Computed values

| Compound | Symmetry | Case | Theory | Remark | Result | measured |
|---|---|---|---|---|---|---|
| Sc$_8$As$_4$S$_3$ | #12 | - | r²SCAN | - | room-temperature resistivity 44.9 μΩ cm | - |
| Y$_5$HfN$_5$(101) surface | #12 | - | r²SCAN | - | surface energy γ 1.11 J/m² | - |
| Rb$_2$PtO$_2$ | #71 | - | r²SCAN | - | D$_{calc}$ 7.27 g/cm3; formation energy ΔE$_{cp}$ relative to the most competing phases 19 meV atom⁻¹; energy of cohesion 3.72 eV atom⁻¹ | - |
| In5Sn2Bi5 | C2/m | - | r²SCAN+rVV10 | - | E$_{form}$ 0.09 eV atom⁻¹ | - |
| Ti$_5$N$_2$ | #15 | - | r²SCAN | - | compression modulus 183 GPa | - |
| ScTiSb | #129 | - | r²SCAN+rVV10 | - | elastic shear modulus 49 GPa; Young's modulus of elasticity 126 GPa | - |
| YPtF7 | P21 | - | r²SCAN0 | - | calculated E$_g$ 5.91 eV | - |
| Pt8Zn | I4/mmm | - | the Boltzmann equation for a metal (r²SCAN, scaled by Ziman's formula, with PBEsol's spin-orbit correction) | - | ρ$_{ph}$(77 K) from Ziman's formula (r2SCAN, with any SOC correction) 3.77 μΩ cm | - |
| Hf$_2$CuGe$_4$(151) surface | #63 | - | r²SCAN+rVV10 | - | E$_{vac}$ − E$_F$ 4.48 eV | - |
| Fe$_3$Pd$_4$(112) surface | #12 | - | r²SCAN | - | E$_{vac}$ − E$_F$ 4.71 eV | - |
| chromium(III) arsenate | #62 | - | HSE06 | without scattering by spins | κ$_{lat}$ (a axis, 300 K, HSE06 BTE) 15.85 W m⁻¹ K⁻¹; κ$_{ph}$,b (300 K, HSE06 BTE) 16.32 W m⁻¹ K⁻¹; lattice thermal conductivity along the c axis at room temperature (BTE, HSE06) 15.64 W m⁻¹ K⁻¹; average lattice thermal conductivity without isotope scattering at room temperature from the Boltzmann transport equation using HSE06 16.01 W m⁻¹ K⁻¹; phonon thermal conductivity in the direction of highest conductivity at room temperature from HSE06 Boltzmann transport calculations 16.32 W m⁻¹ K⁻¹ | - |
| Co$_2$Ge$_3$O$_8$ | #31 | - | HSE06 | - | calculated direct band gap 3.57 eV; calculated band-gap energy (incl. SOC) 3.57 eV | - |
| RbAg$_2$AsS$_4$ | #121 | - | r²SCAN+rVV10 | - | E$_{form}$ -0.46 eV atom⁻¹ | - |
| Mg$_2$HgTe$_3$ | #44 | temperature: 600, bands: hse06, carriers: holes, doping: 19 | derived from AMSET without the carriers' screening of phonons (r²SCAN's bands fitted to HSE06's, with spin-orbit coupling), and from the phonons' Boltzmann equation (r²SCAN+rVV10) | - | peak p-type ZT at 600 K with the lattice thermal conductivity scaled from 300 K 0.484 | - |
| CaAcZn$_2$ | #225 | - | r²SCAN | - | magnetic moment per atom 0.00 Bohr magnetons per atom | - |
| orthorhombic calcium titanium oxide | #62 | temperature: 300 | Boltzmann equation in PET-MAD, on a structure that the potential relaxed and DFT didn't | - | mean lattice thermal conductivity κ$_L$ at room temperature (BTE, machine learning potential) 4.52 W m⁻¹ K⁻¹; highest principal lattice thermal conductivity at room temperature from the Peierls–Boltzmann equation with a machine-learned force field 4.61 W m⁻¹ K⁻¹; phonon thermal conductivity κ$_{ph}$ in the direction where it is lowest, from the Boltzmann equation with an ML potential at room temperature 4.41 W m⁻¹ K⁻¹; ratio of largest to smallest principal lattice thermal conductivity at room temperature from the phonon Boltzmann equation with a machine-learnt potential 1.05; isotopically pure mean κ$_L$ at room temperature (MLIP, BTE) 4.54 W m⁻¹ K⁻¹; phonon ⟨Γ/ω⟩ at room temperature (MLIP, BTE) 4.60 % | thermal conductivity = 0.0439 W/(cm K) (335.2 K) |